We ran DFT-PBEsol on B4Fe7Mn in Cmm2 (+2.4% (001) biaxial strain) and found that its ε_⊥ (normal to the (001) plane) is -1.363 %.
When In3Ga3WO12 in R3 is calculated with DFT-PBE, the average electron effective mass is 0.26 m_0.
We ran DFT-PBE on Cu2MgO4V in P-6m2 and found that its density is 4.718 g/cm^3, its mean NN distance is 1.939 Å, its lattice constant a is 3.313 Å, its unit-cell parameter c is 9.859 Å and its mean distance between the vanadium site and the 5 closest atoms is 1.899 Å.
We ran PBE+D4 on BGaP2 in R3m and found that its K_0 is 108 GPa.